First-principles data

Q: What does HSE give for ordered HgSe₀.₇₅S₀.₂₅ in Cm (remark: doubtful: it includes the strain energy of another functional's geometry)?
A: The energy of mixing from HgSe and HgS in the P63mc structure is 5.699 meV/atom.